First-principles data

HSE06 on r2SCAN geometries predicts that an O atom (bonded to 3 In and 1 Zn; 3.80 Å from the defect) at an O vacancy with one H 3.0 Å away (charge -1; as H on metal; the missing O was bonded to 2 Ga and 1 Zn; the metals nearest to the vacant site are Zn at 1.8 Å, In at 2.0 Å, In at 2.5 Å, Ga at 3.3 Å and Ga at 3.5 Å) in a-In–Ga–Zn–O with cation ratio In:Ga:Zn = 2:3:1 (remark: such values missed their lab check; a learned potential made the glass; metals trap two of the electrons, and in HSE06 such forms are almost never as stable as charge +1; includes a lasting rearrangement of the glass) has a C_Q (e²qQ/h) of ¹⁷O of 3.62 MHz.

HSE06 on r2SCAN geometries gives an O atom (bonded to 1 In, 1 Ga and 2 Zn; 3.04 Å from the defect) at interstitial H (charge -1; as H on metal; nearest metals Zn at 1.7 Å, In at 1.8 Å, In at 2.8 Å, In at 2.8 Å and Ga at 3.4 Å) in a-In–Ga–Zn–O with cation ratio In:Ga:Zn = 3:1:2 (remark: such values missed their lab check; a learned potential made the glass; usually not the lowest form at this charge) a C_Q (e²qQ/h) of ¹⁷O of -2.22 MHz.

HSE06 on r2SCAN geometries gives an O atom (bonded to 3 Ga; 3.63 Å from the defect) at an O vacancy (charge 0; the missing O was bonded to 3 Ga; nearest metals Ga at 1.7 Å, Ga at 1.7 Å, Ga at 2.1 Å, Ga at 3.1 Å and Ga at 3.2 Å) in Ga2O3 in the amorphous phase (remark: such values missed their lab check; a learned potential made the glass) a C_Q (e²qQ/h) of ¹⁷O of 5.28 MHz.

DFT-r2SCAN gives an O atom (bonded to 2 In and 1 Ga; 2.96 Å from the defect) at an O vacancy holding one H (charge -1; as H on metal; the missing O was bonded to 2 In and 1 Ga; nearest metals Ga at 1.6 Å, In at 1.9 Å, In at 2.4 Å, In at 3.1 Å and Ga at 3.1 Å) in amorphous In-Ga mixed oxide with a molar In-to-Ga ratio of 2:1 (remark: such values missed their lab check; a learned potential made the glass; metals trap two of the electrons, and in HSE06 such forms are almost never as stable as charge +1) a C_Q (e²qQ/h) of ¹⁷O of 5.92 MHz and an asymmetry parameter of the nuclear quadrupole interaction of 0.41.

DFT-r2SCAN predicts that an O atom (bonded to 3 In at 2.12 to 2.23 Å) in In2O3 in the amorphous phase (defect-free, melt-quenched sample 7) (remark: such values missed their lab check; a learned potential made the glass) has a C_Q (e²qQ/h) of ¹⁷O of 2.79 MHz and an asymmetry parameter of the nuclear quadrupole interaction of 0.64.

HSE06 on r2SCAN geometries predicts that an O atom (bonded to 1 In and 2 Ga; 1.93 Å from the defect) at interstitial H (charge +1; as a hydroxyl; nearest metals Ga at 2.4 Å, In at 2.6 Å, Ga at 2.7 Å, Ga at 2.7 Å and In at 3.2 Å) in a-In–Ga–Zn–O with cation ratio In:Ga:Zn = 3:2:1 (remark: such values missed their lab check; a learned potential made the glass) has a C_Q (e²qQ/h) of ¹⁷O of 5.70 MHz.

HSE06 on r2SCAN geometries gives an O atom (of a hydroxyl; neighbours Ga at 1.88 Å (which has 4 O), In at 2.21 Å (6 O); H at 1.000 Å; 1.0 Å from the defect) at interstitial H (charge +1; as a hydroxyl; nearest metals Ga at 2.3 Å, In at 2.6 Å, Ga at 2.8 Å, Ga at 2.8 Å and Ga at 2.9 Å) in a-In–Ga–Zn–O with cation ratio In:Ga:Zn = 1:2:1 (remark: such values missed their lab check; a learned potential made the glass) a C_Q (e²qQ/h) of ¹⁷O of 5.33 MHz and an asymmetry parameter of the nuclear quadrupole interaction of 0.65.

DFT-r2SCAN predicts that an O atom (bonded to 1 In and 3 Zn; 4.00 Å from the defect) at an O vacancy holding two H (charge 0; as two H on metals; the missing O was bonded to 1 In and 3 Zn; nearest metals Zn at 1.9 Å, Zn at 2.0 Å, In at 2.1 Å, Zn at 2.7 Å and Zn at 2.9 Å) in amorphous In-Zn oxide (In:Zn = 1:2) (remark: such values missed their lab check; a learned potential made the glass) has a C_Q (e²qQ/h) of ¹⁷O of -4.30 MHz and an asymmetry parameter of the nuclear quadrupole interaction of 0.33.

HSE06 on r2SCAN geometries gives an O atom (bonded to 1 Ga and 2 Zn at 1.77 to 1.96 Å) in amorphous Ga-Zn mixed oxide with a molar Ga-to-Zn ratio of 1:2 (defect-free, melt-quenched sample 5) (remark: such values missed their lab check; a learned potential made the glass; the sign means little, as η is near 1) a C_Q (e²qQ/h) of ¹⁷O of -5.03 MHz.

HSE06 on r2SCAN geometries predicts that an O atom (bonded to 2 In and 2 Ga; 2.80 Å from the defect) at an O vacancy (charge +2; the missing O was bonded to 2 In and 1 Ga; nearest metals In at 2.1 Å, Ga at 2.2 Å, In at 2.5 Å, In at 2.9 Å and In at 3.1 Å) in amorphous In-Ga oxide (In:Ga = 1:2) (remark: such values missed their lab check; a learned potential made the glass; includes a lasting rearrangement of the glass) has a C_Q (e²qQ/h) of ¹⁷O of 3.35 MHz.

HSE06 on r2SCAN geometries gives an O atom (bonded to 1 In and 3 Zn; 3.33 Å from the defect) at an O vacancy (charge 0; the missing O was bonded to 2 Ga and 1 Zn; nearest metals Ga at 1.3 Å, Zn at 1.9 Å, Ga at 2.7 Å, Zn at 2.8 Å and In at 3.4 Å) in a-In–Ga–Zn–O with cation ratio In:Ga:Zn = 2:1:2 (remark: such values missed their lab check; a learned potential made the glass; includes a lasting rearrangement of the glass) a C_Q (e²qQ/h) of ¹⁷O of 2.10 MHz.

HSE06 on r2SCAN geometries gives an O atom (bonded to 1 In, 1 Ga and 2 Zn at 1.79 to 2.39 Å) in a-In–Ga–Zn–O with cation ratio In:Ga:Zn = 1:1:2 (defect-free, melt-quenched sample 7) (remark: such values missed their lab check; a learned potential made the glass) a C_Q (e²qQ/h) of ¹⁷O of 3.24 MHz.